First-principles data

tetragonal CoRu2Pd (P4/mmm) by TASK (remark: doubtful) → net moment 0.85 μB per atom
cubic SrAg4Sn (F-43m) by PET-OMAD-S (machine-learned potential) → longitudinal speed of sound in a polycrystal 3.547 km/s, transverse speed of sound in a polycrystal 1.766 km/s, elastic Debye temperature 214.9 K
trigonal Ca2CN2H2 (P-3m1) by r2SCAN → elastic constant C13 39.09 GPa, elastic constant C33 133.4 GPa, elastic constant C44 6.82 GPa, Poisson's ratio (Hill average) 0.361, longitudinal speed of sound in a polycrystal 6.346 km/s, transverse speed of sound in a polycrystal 2.955 km/s
rhombohedral Cu3TaS3Te (R3m) by PBEsol → bulk modulus 45 GPa
cubic NbV4Rh (F-43m), -3% uniaxial strain along [001] by PBEsol → volume 13.8 Å³ per atom
monoclinic In3GaTeSe2S (P2/m), +2.25% shear strain between [100] and [010] by rev-vdW-DF2 → energy relative to the unstrained cell 0.988 meV/atom, shear stress 0.482 GPa
CrMnNi6 (P4/mmm) by PBEsol → net moment 0.71 μB per atom
tetragonal NaZnAsO4 (I-4) by HSEsol → theoretical smallest direct gap 5.184 eV
CdIn8 (I4/mmm) by AM05 (remark: doubtful) → density of states within about 0.2 eV of the Fermi level 0.418 states/eV per atom
monoclinic GaAl3As2P2 (Pm), -1.5% uniaxial strain along [010] by SevenNet-0+D3(BJ) (machine-learned potential) → volume 21.3 Å³ per atom
CuAg2PCl6 (R3) by SevenNet-0+D3(BJ) (machine-learned potential) (remark: without LO-TO splitting) → top optical phonon 479 cm⁻¹
trigonal Ta2IrO6 (P-3m1), on the lattice of Ru2IrO6 by PBEsol+U → density of states within about 0.2 eV of the Fermi level 0.615 states/eV per atom